Calculated properties

DFT-r2SCAN gives tetragonal ZnPdLaGe2 in I-4m2 ((110) in-plane biaxial strain of -2%) a cell parameter a of 4.267 Å, a lattice parameter c of 10.42 Å, a density ρ of 7.990 g/cm³, a mean nearest-neighbor separation of 2.647 Å, a d_min(La–first shell) of 3.206 Å and a longest La–neighbour distance in the first coordination sphere of 3.366 Å.
DFT-PBEsol gives tetragonal Co2MoMn in P4/mmm a cell parameter a of 2.514 Å, a lattice parameter c of 3.590 Å, a density ρ of 9.833 g/cm³, a mean nearest-neighbor separation of 2.514 Å, an average nearest-neighbor distance around Mo (CN = 12) of 2.522 Å and an average nearest-neighbor distance around Mn (CN = 12) of 2.522 Å.
DFT-r2SCAN gives chalcopyrite CuGaSe2 in I-42d a cell parameter a of 5.608 Å, a lattice parameter c of 11.10 Å, a density ρ of 5.542 g/cm³ and a mean nearest-neighbor separation of 2.414 Å. As measured, it has a = 5.618, c = 11.01 Å (chalcopyrite, 298 K) and a density of 5.57 g/cm³ (chalcopyrite, 298 K).
HSE06+D3 predicts that BeSe in P4/nmm has a cell parameter a of 3.602 Å, a lattice parameter c of 5.754 Å, a density ρ of 3.915 g/cm³, a mean nearest-neighbor separation of 2.243 Å, a d_min(Be–first shell) of 2.243 Å and a longest Be–neighbour distance in the first coordination sphere of 2.243 Å. In experiments on BeSe (sphalerite, F-43m), the density is 4.315 g/cm³.